First-principles data

According to r2SCAN, one impact of a neutral 35 eV Ar atom on (100)-oriented Si slab with a 2×1 reconstruction and every dimer atom singly terminated by F (impinging along the normal 0.1 Å from the top atom (F), path 0.11 Å from F raised 1.5 Å above the top and 0.60 Å from Si at the top, 0 K substrate) (remark: not checked against measurements; a longer run might end differently; one trajectory, not a mean) has a net impact-induced energy change after slab relaxation, counting departed species at rest and taking the unimpacted slab plus free projectile as zero of 3.28 eV. According to r2SCAN, one impact of a neutral 50 eV Ar atom on bare (100)-oriented MgO surface (incident along the normal, aimed at a point 0.1 Å from the middle of the widest gap between the top atoms, on a line that passes 1.40 Å from O at the top and 1.45 Å from Mg at the top, slab at 0 K) (remark: not checked against measurements; one trajectory, not a mean) has a ΔE_lasting = E(relaxed slab with Ar) + E(whatever left it, at rest) − E(untouched slab) − E(free Ar) of 7.33 eV. At the RPBE on r2SCAN geometries level, one impact of a neutral 25 eV Ar atom on amorphous Al2O3 with no surface termination (0 K slab, normal-incidence trajectory whose line lies 0.79 Å from O 0.6 Å under the top and 0.88 Å from Al 1.2 Å under the top) (remark: not checked against measurements; one trajectory, not a mean; a learned potential made the glass) shows a net impact-induced energy change after slab relaxation, counting departed species at rest and taking the unimpacted slab plus free projectile as zero of 1.91 eV.